intermediate in the aqueous oxidation of the Si-Ge bond of Si(GeH3)(OH)2-GeH3 (a cluster model of SiGe) by HO2⁻, 3 further explicit waters, etchant at 1 mol/L, multistep oxidation; at this point: adduct / ωB97M-V/SMD//B3LYP-D4 / Si–Ge(leaving group) Wiberg bond index 0.79 / IAO partial charge of the central Si 1.30 e / q_IAO(leaving Ge) 0.09 e
OH-terminated a-WO3 (4.1 OH/nm²) as a model for tungsten native oxide, reaction Ru(tmm)(CO)3 → Ru(tmm)(CO)2* + CO (Ru(tmm)(CO)3 = tricarbonyl(trimethylenemethane)ruthenium) at a full inhibitor layer of trimethoxy(propyl)silane (bound by Si(nPr)(OMe)3 + H* → SiC5H13O2* + CH4O; 2.0 per nm²), surface cell area 1.46 nm², p = 10 Pa / transition-state theory on rev-vdW-DF2//r2SCAN+rVV10 (remark: not checked against measurements; an unconfirmed saddle; one patch of a glass that a learned potential made; with estimated vibrations) / log10 of the site-normalized net reaction rate in s⁻¹ at 150 °C, with competing channels neglected -22.4 / log10 of the site-normalized net reaction rate in s⁻¹ at 250 °C, with competing channels neglected -18.3 / log10 of the site-normalized net reaction rate in s⁻¹ at 350 °C, with competing channels neglected -15.4
NiSi [Pnma], Ru migration by the vacancy mechanism, on Ni's site, paired with a vacancy of Ni, axes b < a < c / RPBE on r2SCAN geometries (remark: not checked against measurements; activation energies built on it missed their lab check) / energy barrier for migration parallel to [100] 2.65 eV / upper bound on the 3D migration barrier 2.75 eV / energy of the highest solute–vacancy exchange transition state above the lowest-energy solute–vacancy pair 2.75 eV
clean Pt(110), cell area 0.87 nm² / rev-vdW-DF2//r2SCAN+rVV10 (remark: its electronic state is in doubt; r2SCAN+rVV10's magnetism here may be an artefact) / φ 5.57 eV
non-crystalline Al2O3 with 7.2 surface OH groups per square nanometer, reaction [C4H9O3P]H* + HfCl4 → [C4H9O3P]HfCl3* + HCl at a full inhibitor layer of butylphosphonic acid (bound by BuPO3H2 + OH* → PC4H10O3* + H2O; 5.4 per nm²), less one molecule per cell,, surface cell area 1.11 nm², p = 10 Pa / transition-state theory on r2SCAN+rVV10 (remark: not checked against measurements; one patch of a glass that a learned potential made; the reference layer relaxed to a lower form; the slab has a lower form; with estimated vibrations) / activation energy of the reaction from the adsorbed state, from the local Arrhenius slope at 250 °C 0.67 eV / log10 of the frequency factor for reaction of the adsorbed molecule in s⁻¹ at 250 °C 13.1 / log10 of the first-order rate constant for reaction of the adsorbed species, in s⁻¹, at 250 °C 6.6 / log10 of the fraction of impinging molecules that react at 250 °C -2.6
BH2N(C(CH3)(NCH3))(CH3) adsorbed at the (0001) facet of Ru / r2SCAN+rVV10//rev-vdW-DF2 (remark: the same calculation in rev-vdW-DF2 missed its lab check) / E_ads (negative if bound) -4.02 eV / formation energy relative to BH3(g), NH3(g), CH4(g) and H2(g) -0.24 eV
In-Ga-Zn oxide (amorphous, 4:1:1 metal atomic ratio), O atom (bonded to 4 In; 3.49 Å from the defect) at interstitial H (charge -1; as H on metal; nearest metals In at 1.8 Å, In at 2.0 Å, In at 2.9 Å, In at 3.0 Å and Ga at 3.0 Å) / r2SCAN (remark: not checked against measurements; a learned potential made the glass; usually not the lowest form at this charge; without the cell's charged background, about 0.2 eV higher per unit of positive charge; with the core hole its sign may differ) / ΔEB(O 1s, initial state) with respect to the pristine-film O average -0.14 eV / defect-induced initial-state shift in the O 1s binding energy of the same atom -0.06 eV
H atom transfer from adsorbed CH2OH to the Al-terminated Al3Ti(110) surface, leaving CHOH* / RPBE//rev-vdW-DF2 (remark: not checked against measurements) / reaction energy for separately adsorbed reactants and products 1.00 eV
the aqueous cleavage of the Ge-Si bond of Ge(SiH3)2F-SiH3 (a cluster model of SiGe) by HF, 3 further explicit waters, etchant at 1 mol/L, associative path / LC-ωPBE-D3(BJ)/SMD//B3LYP-D4 (remark: this method missed its lab check; in ωB97M-V/SMD it lies below a neighboring minimum, so is no barrier from that side) / ΔG at 25 °C from the separated reactants to the first transition state (Ge–F bond formation with hydrogen transfer) 33.3 kJ mol⁻¹
fully lithiated graphite (C6Li) / r2SCAN (remark: not checked against measurements) / a-axis Drude plasma energy squared 48.3 eV² / c-axis Drude plasma energy squared 7.80 eV²
Al-terminated Al3Ta(110) slab with Ge substituted at one Al site 1.1 Å below the surface / rev-vdW-DF2 (remark: this method missed its lab check on pure metals) / formation energy of substitutional Ge on the Al site (referenced to the elemental solids) 0.22 eV / segregation energy relative to the equivalent site 4.0 Å below the surface (negative if this site is favored) -0.18 eV
the aqueous cleavage of the Si-N bond of Si(OH)3-NHSiH3 (a cluster model of silicon nitride) by HF2⁻, 3 further explicit waters, etchant at 1 mol/L, associative path / r2SCAN-D4/SMD//B3LYP-D4 (remark: this method missed its lab check) / ΔG of the reactant complex vs. separated reactants (25 °C) 1.3 kJ mol⁻¹ / ΔG at 25 °C from the separated reactants to the first transition state (Si–F bond formation with hydrogen transfer) 36.6 kJ mol⁻¹ / ΔG for forming the first intermediate, an adduct, from the separate reactants at 25 °C 23.6 kJ mol⁻¹ / Gibbs free energy change from the isolated reactants to the second transition state (involving 2 H transfers) at 25 °C 39.0 kJ mol⁻¹ / free energy of intermediate 2 (an adduct) with respect to the isolated reactants at 25 °C -7.9 kJ mol⁻¹ / relative Gibbs energy of TS3 (Si-N scission, 25 °C, separated reactants = 0) -1.9 kJ mol⁻¹